| crystal | space group | case | method | remark | result |
|---|---|---|---|---|---|
| Ag2Y | #227 | on the lattice of Li2Y | PET-OMat-S (machine-learned potential) | - | aggregate compressional wave velocity VP 2.896 km s⁻¹; shear sound speed (polycrystalline) 1.288 km s⁻¹; θD from elastic constants 150.4 K |
| SnGe4SSe4 | #12 | +1% biaxial strain in the (001) plane | GGA-PBEsol | - | a-axis length 13.24 Å; unit-cell parameter b 3.991 Å; c-axis length 9.648 Å; density ρ 5.664 g/cm³; average nearest-neighbor distance 2.739 Å; minimum first-shell coordination distance d_min of Sn 2.877 Å |
| YAlSe3 | #155 | - | GGA-PBEsol | - | hole conductivity effective mass (directional harmonic mean) 0.525 mₑ |
| BiSc2F9 | #65 | on the lattice of YSc2F9 | HSE03 | - | theoretical band gap 5.78 eV |
| SnWO5 | #107 | - | GGA-PBEsol | doubtful | effective mass of electrons 1.09 mₑ |
| CaMnSSe | #8 | +1.6% uniaxial strain along [100] | PET-OMat-S (machine-learned potential) | - | atomic volume 21.8 Å3/atom |
| MgCd2SSe2 | #164 | - | GGA-PBE | - | compression modulus 65 GPa |
| ordered Ta0.2Nb0.8N | #166 | at 16 GPa | r2SCAN+rVV10 | - | near-Fermi-level density of states (DOS, window half-width ≈ 0.2 eV) 0.442 states/eV per atom |